| compound | space group | method | result |
|---|---|---|---|
| cubic scandium aluminum oxide Sc$_3$Al$_5$O$_{12}$ | Ia$\bar{3}$d | HSE06 hybrid DFT | calculated smallest valence-to-conduction band separation at the same k-point 5.87 eV |
| cubic tantalum chromium carbide Ta$_{15}$CrC$_{16}$ | Im$\bar{3}$m | r2SCAN meta-GGA | net spin moment 0.00 Bohr magnetons per atom |
| rhombohedral Ca-Sn compound CaSn$_2$ | R$\bar{3}$m | r2SCAN+rVV10 | volumetric mass density 4.95 g/cc; formation energy with respect to competing phases -35 meV/atom; E$_{coh}$ 3.59 eV atom⁻¹; D(E$_F$) 0.18 per eV per atom |
| Li3Y2Fe5Te10 | C2/m | r2SCAN meta-GGA | volumetric mass density 5.81 g/cc; formation energy with respect to competing phases 141 meV/atom; E$_{coh}$ 3.58 eV atom⁻¹; D(E$_F$) 0.47 per eV per atom |
| orthorhombic lutetium copper oxide LuCuO$_3$ | Pnma | r2SCAN+U | formation energy from the elements -2.25 eV atom⁻¹ |
| monoclinic AlBe$_2$Ge$_2$N$_5$ | P2$_1$ | r2SCAN meta-GGA | formation energy from the elements -0.92 eV atom⁻¹ |
| trigonal manganese chromium telluride Mn$_3$CrTe$_6$(0001) | P$\bar{3}$1c | r2SCAN meta-GGA | surface energy γ 0.41 J/m^2 |
| Au2MoS4 | P21/m | r2SCAN+rVV10 | calculated smallest valence-to-conduction band separation at the same k-point 1.19 eV |